{"compound": "cesium potassium zinc phosphide Cs₂K₂ZnP₂", "space_group": "R-3m, No. 166", "system": "element: K", "method": "r2SCAN+rVV10", "frequency of the softest of the zone-centre optic and cell-doubling modes from r2SCAN with van der Waals interactions [1/cm]": 24}
{"compound": "cesium cerium bromide Cs₂CeBr₆", "space_group": "Fm-3m, No. 225", "system": "element: Cs", "method": "r2SCAN+rVV10", "frequency of the softest of the zone-centre optic and cell-doubling modes from r2SCAN with van der Waals interactions [1/cm]": 23}
{"compound": "Cs2Rb3AgSb2", "space_group": "R3m", "method": "r2SCAN+rVV10", "frequency of the softest of the zone-centre optic and cell-doubling modes from r2SCAN with van der Waals interactions [1/cm]": 11}